| Compound | Symmetry | Method | Result | experiment |
|---|---|---|---|---|
| SrRe<sub>2</sub>O<sub>8</sub> | P-3, #147 | r2SCAN meta-GGA | calculated density 4.58 g/cm3; energy relative to competing phases 9 meV atom⁻¹; cohesive energy 5.78 eV/atom | SrRe2O8 (phase not stated): density 4.95 g/cm³ |
| ordered In<sub>0.25</sub>Ga<sub>0.75</sub>Se | R3m, #160 | r2SCAN+rVV10, averaged at 300 K | avg. m<sub>h</sub>* 0.35 m0 | - |
| ZrGe<sub>3</sub> | Cmcm, #63 | r2SCAN+rVV10 | volume 18.2 Å3/atom | - |
| Cs<sub>2</sub>SnCl<sub>4</sub> | I4/mmm, #139 | r2SCAN+rVV10 | net magnetization 0.00 μ_B/atom | - |